With r²SCAN, we obtain for wurtzite ZnO with Be on 25% of the cation sites ((0001) film at -2% biaxial strain, one quasi-random Zn36Be12O48 cell) (remark: not checked against measurements) a static dielectric constant in the c-plane, strain-clamped of 8.12 and a c-axis static dielectric constant, strain-clamped of 9.85.

Calculations on wurtzite AlN co-doped with Ga (12.5% of cation sites) and Gd (12.5% of cation sites) (stress-free, one quasi-random Al36Ga6Gd6N48 cell) with HSE yield a static dielectric constant in the c-plane, strain-clamped of 9.14 and a c-axis static dielectric constant, strain-clamped of 10.86.

With r²SCAN+rVV10, we obtain for wurtzite AlN with Be on 12.5% of the cation sites and Zr on 12.5% of the cation sites (stress-free, one quasi-random Al36Be6Zr6N48 cell) (remark: linear only in small fields) a static dielectric constant in the c-plane, strain-clamped of 9.77 and a c-axis static dielectric constant, strain-clamped of 19.55.

Calculations on Mg-substituted wurtzite ZnO (16.7% cation-site substitution) ((0001) film at 0% biaxial strain, one quasi-random Zn40Mg8O48 cell) with GGA-PBEsol (remark: not checked against measurements) yield a static dielectric constant in the c-plane, strain-clamped of 8.84 and a c-axis static dielectric constant, strain-clamped of 9.79.

Calculations on Sc-substituted wurtzite AlN (12.5% cation-site substitution) (stress-free, one quasi-random Al42Sc6N48 cell) with HSE yield a static dielectric constant in the c-plane, strain-clamped of 8.31 and a c-axis static dielectric constant, strain-clamped of 10.34.

Calculations on wurtzite GaN with B on 4.17% of the cation sites ((0001) film at +1% biaxial strain, one quasi-random Ga46B2N48 cell) with GGA-PBEsol (remark: not checked against measurements) yield a static dielectric constant in the c-plane, strain-clamped of 10.55 and a c-axis static dielectric constant, strain-clamped of 11.37.

With r²SCAN+rVV10, we obtain for wurtzite AlN:Sc with 50% cation substitution and Sc columns running along the c axis (stress-free, Al24Sc24N48 cell) a static dielectric constant in the c-plane, strain-clamped of 10.21 and a c-axis static dielectric constant, strain-clamped of 16.32.

With r²SCAN, we obtain for wurtzite-structure AlN with an overall cation-site Y fraction of 8.33% and the dopants filling adjacent cation layers along c in turn (stress-free, Al44Y4N48 cell) a static dielectric constant in the c-plane, strain-clamped of 8.60 and a c-axis static dielectric constant, strain-clamped of 9.81.

With r²SCAN+rVV10, we obtain for wurtzite GaN co-doped with Mg (6.25% of cation sites) and W (2.08% of cation sites) (stress-free, one quasi-random Ga44Mg3WN48 cell) (remark: not checked against measurements) a static dielectric constant in the c-plane, strain-clamped of 9.94 and a c-axis static dielectric constant, strain-clamped of 11.23.

Calculations on wurtzite GaN with Ca on 8.33% of the cation sites and Ta on 4.17% of the cation sites (stress-free, one quasi-random Ga42Ca4Ta2N48 cell) with HSE (remark: not checked against measurements) yield a static dielectric constant in the c-plane, strain-clamped of 9.90 and a c-axis static dielectric constant, strain-clamped of 11.07.

Calculations on wurtzite GaN with Zn on 8.33% of the cation sites and Ti on 8.33% of the cation sites (stress-free, one quasi-random Ga40Zn4Ti4N48 cell) with r²SCAN (remark: not checked against measurements) yield a static dielectric constant in the c-plane, strain-clamped of 10.50 and a c-axis static dielectric constant, strain-clamped of 12.38.

With r²SCAN+rVV10, we obtain for Y-substituted wurtzite Al0.75Sc0.25N (8.33% cation-site substitution) ((0001) film at +3% biaxial strain, one quasi-random Al32Sc12Y4N48 cell) (remark: not checked against measurements) a static dielectric constant in the c-plane, strain-clamped of 10.24 and a c-axis static dielectric constant, strain-clamped of 15.81.

Calculations on wurtzite Al0.67Sc0.33N co-doped with Mg (2.08% of cation sites) and Hf (2.08% of cation sites) (stress-free, one quasi-random Al30Sc16HfMgN48 cell) with LDA yield a static dielectric constant in the c-plane, strain-clamped of 9.88 and a c-axis static dielectric constant, strain-clamped of 14.34.

With HSE, we obtain for B-substituted wurtzite AlN (2.08% cation-site substitution) (stress-free, one quasi-random Al47BN48 cell) a static dielectric constant in the c-plane, strain-clamped of 7.82 and a c-axis static dielectric constant, strain-clamped of 9.22.

With LDA, we obtain for wurtzite AlN with Zn on 16.7% of the cation sites and Zr on 16.7% of the cation sites ((0001) film at -2% biaxial strain, one quasi-random Al32Zn8Zr8N48 cell) (remark: not checked against measurements) a static dielectric constant in the c-plane, strain-clamped of 10.42 and a c-axis static dielectric constant, strain-clamped of 13.58.

With GGA-PBEsol, we obtain for wurtzite AlN with Mg on 33.3% of the cation sites and V on 16.7% of the cation sites (stress-free, one quasi-random Al24Mg16V8N48 cell) (remark: the gap is narrow, which makes responses unsure) a static dielectric constant in the c-plane, strain-clamped of 11.95 and a c-axis static dielectric constant, strain-clamped of 15.62.

Calculations on w-GaN with 18.8% Hf and 6.25% compensating vacancies on the cation sublattice (stress-free, one quasi-random Ga36Hf9N48 cell) with LDA (remark: not checked against measurements) yield a static dielectric constant in the c-plane, strain-clamped of 10.83 and a c-axis static dielectric constant, strain-clamped of 16.51.

Calculations on wurtzite AlN with Zn on 4.17% of the cation sites and V on 2.08% of the cation sites (stress-free, one quasi-random Al45Zn2VN48 cell) with r²SCAN yield a static dielectric constant in the c-plane, strain-clamped of 8.31 and a c-axis static dielectric constant, strain-clamped of 9.96.

With LDA, we obtain for Sc-substituted wurtzite AlN (25% cation-site substitution) ((0001) film at +3% biaxial strain, one quasi-random Al36Sc12N48 cell) (remark: not checked against measurements) a static dielectric constant in the c-plane, strain-clamped of 9.85 and a c-axis static dielectric constant, strain-clamped of 15.54.

Calculations on wurtzite AlN co-doped with Mg (12.5% of cation sites) and Zr (12.5% of cation sites) (stress-free, one quasi-random Al36Mg6Zr6N48 cell) with r²SCAN+rVV10 yield a static dielectric constant in the c-plane, strain-clamped of 9.00 and a c-axis static dielectric constant, strain-clamped of 12.75.

With LDA, we obtain for wurtzite GaN with Mg on 8.33% of the cation sites and Hf on 8.33% of the cation sites ((0001) film at +2% biaxial strain, one quasi-random Ga40Mg4Hf4N48 cell) (remark: not checked against measurements) a static dielectric constant in the c-plane, strain-clamped of 10.70 and a c-axis static dielectric constant, strain-clamped of 12.92.

Calculations on wurtzite GaN co-doped with Mg (8.33% of cation sites) and Zr (8.33% of cation sites) (stress-free, one quasi-random Ga40Mg4Zr4N48 cell) with LDA (remark: not checked against measurements) yield a static dielectric constant in the c-plane, strain-clamped of 10.40 and a c-axis static dielectric constant, strain-clamped of 12.68.

Calculations on wz-AlN alloyed with As at an anion fraction of 4.17% (stress-free, Al48N46As2 cell) with r²SCAN yield a static dielectric constant in the c-plane, strain-clamped of 8.21 and a c-axis static dielectric constant, strain-clamped of 9.95.

Calculations on w-AlN with 6.25% Hf and 2.08% compensating vacancies on the cation sublattice ((0001) film at -3% biaxial strain, one quasi-random Al44Hf3N48 cell) with r²SCAN+rVV10 (remark: not checked against measurements) yield a static dielectric constant in the c-plane, strain-clamped of 7.98 and a c-axis static dielectric constant, strain-clamped of 9.49.